PtCdSn [F-43m] by r2SCAN+rVV10, for the best-conducting or the mean polarisation (remark: above a zero of ε1 at 2.60 eV that is too damped to count) => Epl of the lowest plasmon mode (best-conducting or average polarization) 12.92 eV
ScI3 [P63/mmc] by r2SCAN+D4 => minimum VB1–VB2 splitting over states near the VBM 0.12 eV, hole effective mass in the lightest direction 0.79 m_e, effective hole mass mh* along the direction of largest mass 5.38 m_e, vertical energy spacing from the valence band edge to the next band below 0.72 eV, limited electron density-of-states effective mass 1.28 m_e
dipotassium pentafluoroaluminate [P4/mmm] by DFT-r2SCAN => high-frequency dielectric constant 1.83
La2Ni3 [Cmce] by DFT-r2SCAN => net magnetic moment μ 0.00 μ_B/atom
BaIrAs [P213] by DFT-r2SCAN => atomic volume 25.0 Å³/atom
BaAgP [P63/mmc] by r2SCAN+rVV10, averaged at 300 K => average hole effective mass 0.218 m_e
ThH2Br2 [P-3m1] by optB86b-vdW => net magnetic moment μ 0.00 μ_B/atom
ScSiO2(PO4) [P1] by DFT-r2SCAN => atomic volume 14.6 Å³/atom
NbMo2Al [Ama2] by r2SCAN+rVV10 => atomic volume 15.8 Å³/atom
NbTe [Pmmn] by r2SCAN+rVV10 => calculated Eg 0.00 eV
PdSeS [Pca21] by DFT-r2SCAN => atomic volume 21.7 Å³/atom
Pd2BrCl3 [P1], temperature: 300, bands: hse06, carriers: holes, doping: 19 by phonons at Γ and the response to a field (r2SCAN+rVV10) => εs (AMSET input) 6.7, effective phonon energy for polar optical scattering 29 meV